Computed values

In2AlGaP2Sb2 (space group Cm) | DFT-r2SCAN | volume: 27.2 A^3/atom
Sr2GeO4 (space group P21/c) | DFT-HSE06 | volume: 15.0 A^3/atom